GGA-PBE predicts that the molybdenum vanadium nitride MoVN₂ [P6̄m2, No. 187] (in the unit cell of MoNbN₂) has a near-Fermi-level density of states (DOS, window half-width ≈ 0.2 eV) of 0.515 states/eV per atom and an average vF of 3.021 10⁵ m/s.
GGA-PBE gives the indium gallium aluminum phosphide In₂GaAl₄P₇ [Imm2, No. 44] a heat of formation of -0.47 eV atom⁻¹.
optB88-vdW gives dhcp aluminum (at 1.5 GPa) a near-Fermi-level density of states (DOS, window half-width ≈ 0.2 eV) of 0.406 states/eV per atom and an average vF of 13.10 10⁵ m/s.
MACE-MPA-0 (machine-learned potential) gives barium aluminum tantalate (Ba₂AlTaO₆) [Fm3̄m, No. 225] (Fm-3m starting geometry) an atomic volume of 13.0 Å³/atom.
rVV10 gives the zirconium platinum selenide ZrPtSe₄ [P2/m, No. 10] (remark: doubtful: the gap is so narrow that the bands may be crossed or inverted) a theoretical bandgap energy of 0.12 eV.
GGA-PBE gives CoAgCu3 [Imm2] (-1.5% uniaxial strain along [010], other dimensions held) a mean NN distance of 2.537 Å, a d_min(Ag–first shell) of 2.643 Å and a longest Ag bond length in the first coordination shell of 2.735 Å.
PET-OMat-S (machine-learned potential) gives CoNiB [Ima2] (+0.8% biaxial strain in the (001) plane) an energy relative to the unstrained structure of 1.301 meV atom⁻¹ and a mean in-plane stress σ∥ (positive = tensile) of 2.976 GPa.
rSCAN predicts that the Sr-Bi compound SrBi₃ [Pm3̄m, No. 221] (remark: doubtful) has a near-Fermi-level density of states (DOS, window half-width ≈ 0.2 eV) of 0.479 states/eV per atom and an average vF of 9.536 10⁵ m/s.
DFT-LDA predicts that aluminum antimonide (AlSb) [F4̄3m, No. 216] (under biaxial strain of +3% in the (001) plane) has an energy relative to the unstrained structure of 12.23 meV atom⁻¹ and a mean in-plane stress σ∥ (positive = tensile) of 2.243 GPa.
GGA-PBEsol gives TiCrN2 [R-3m] an atomic volume of 8.9 Å³/atom.
PW91 predicts that La₂PtGeO₆ [R3̄, No. 148] (in the unit cell of La₂PtSiO₆) has a near-Fermi-level density of states (DOS, window half-width ≈ 0.2 eV) of 0.429 states/eV per atom.
GGA-PBEsol predicts that HfZrO4 [P21/c] has a relative total energy (P4̄m2 phase taken as zero) of 34.04 meV atom⁻¹.